{"compound": "wurtzite GaN", "space_group": "P63mc", "system": "As on N's site next to F on N's site, charge +1, spin 1/2, about C1 symmetry, nucleus: Ga with 4 N at 1.93 to 1.95 Å, 5.1 Å from the atom with the most spin", "method": "r²SCAN on HSE06 geometries", "remark": "this charge is never the stable one", "⁶⁹Ga quadrupole coupling constant [MHz]": -5.49, "spin-up minus spin-down electron count in the atom's Voronoi cell [electrons]": 0.008}
{"compound": "β-Ga2O3", "system": "complex formed by a S-for-O substitution and a Mg-for-Ga substitution, charge 0, spin 1/2, on the O site with 3 Ga at a mean 1.91 Å and the Ga site with 6 O at a mean 2.00 Å, about C1 symmetry, nucleus: Ga with 4 O at 1.82 to 1.88 Å, 2.89 Å from the atom with the most spin", "method": "HSE06", "remark": "this charge is never the stable one", "⁶⁹Ga quadrupole coupling constant [MHz]": 17.2, "quadrupolar asymmetry parameter ηQ": 0.61, "spin-up minus spin-down electron count in the atom's Voronoi cell [electrons]": -0.004, "s-orbital spin population in the atom's PAW sphere [electrons]": -0.002, "p-projected spin magnetization within the atom's PAW sphere [electrons]": -0.004, "integrated d spin density inside the atomic PAW sphere [electrons]": -0.001}